DFT results

compound & symmetry & system & experimental value & theory & remark & result \\
\hline
tetragonal Cl1 Mn1 O3 Sr2 & P4/nmm & (100) surface plane, 3.9 Å thick film & - & HISS & doubtful: the result may have an error that comes from the set-up or the analysis & highest spin magnetic moment among all atomic sites 3.402 Bohr magnetons \\
Br6 Cu2 Sn1 & - & neutral copper-on-tin antisite in a sheet, supercell of 36 atoms & - & GGA-PBEsol & - & total magnetic moment per cell 1 Bohr magnetons; highest spin magnetic moment among all atomic sites 0.370 Bohr magnetons \\
Pt5Ni & P-62m & (10-10) surface, 8.1 Å film & - & r2SCAN meta-GGA & - & density of states N(E) averaged over approximately E$_F$ ± 0.2 eV 0.970 states/eV per atom; DOS spin polarization near E$_F$ -51.74 %; highest spin magnetic moment among all atomic sites 1.201 Bohr magnetons \\
tetragonal Co1 Ni1 Zr4 & I422 & neutral vacant zirconium site, supercell of 24 atoms & - & DFT-LDA & - & density of states N(E) averaged over approximately E$_F$ ± 0.4 eV 1.219 states/eV per atom \\
orthorhombic Ca2 O4 Sn1 & Pbam & - & band gap = 5.05 eV & HSE06+SOC & - & calculated largest spacing between adjacent energy levels near the Fermi level 4.570 eV; calculated HOMO-LUMO energy gap ΔE$_{HL}$ 4.570 eV \\
orthorhombic Cl1 Sc1 Se1 & Pmmn & ultrathin sheet, 3 monolayers & - & HISS & - & calculated energy gap 2.78 eV \\
tetragonal Hf1 Sb1 Ti1 & P4/nmm & bismuth substituting for antimony, substituted fraction x = 1/8 & - & r2SCAN meta-GGA & - & ΔE$_{sub}$ 1.20 eV \\
HgRhF6 & R-3 & neutral Hg vacancy, 32-atom cell, from the pure elements & - & DFT-LDA & doubtful: it includes the strain energy of another functional's geometry & formation energy E$_f$ 3.24 eV \\
rhombohedral Cu3 Ga1 Sc2 & R$\bar{3}$m & aluminum substituting for gallium, substituted fraction x = 1/4 & - & N12 & - & ΔE$_{sub}$ 0.23 eV \\
tetragonal Ag1 In2 Sn2 & I4mm & neutral indium-on-silver antisite, relative to the pure elements, supercell of 25 atoms & - & HSE06 hybrid DFT & doubtful: it includes the strain energy of another functional's geometry & formation energy E$_f$ 0.24 eV \\
tetragonal Co2 Ir1 Pt1 & P4/nmm & (100) surface plane, 7.4 Å thick film & - & r2SCAN meta-GGA & - & density of states N(E) averaged over approximately E$_F$ ± 0.2 eV 0.981 states/eV per atom; DOS spin polarization near E$_F$ -40.62 %; highest spin magnetic moment among all atomic sites 2.154 Bohr magnetons \\
hexagonal Cu1 Ni1 Sr2 & P6$_3$/mmc & (10$\bar{1}$0) surface plane, 10.8 Å thick film & - & r2SCAN+rVV10 & - & vacuum work function 3.00 eV \\
InGaSeTe & P3m1 & sheet, 3 layers & - & PBEsol+D3 & doubtful & ionization potential 5.36 eV \\
LaRhAgGa2 & P4/nmm & (100) surface, 6.5 Å film & - & r2SCAN meta-GGA & - & surface energy γ 1.19 J/m2 \\
rhombohedral F12 K2 Mn1 Re1 & R$\bar{3}$m & - & - & GGA-PBEsol & doubtful: the gap is so narrow that the bands may be crossed or inverted & calculated energy gap 0.04 eV \\
monoclinic Nb1 S8 Sn3 & C2/m & - & - & rVV10 & - & mean atomic volume 23.1 Å^3/atom \\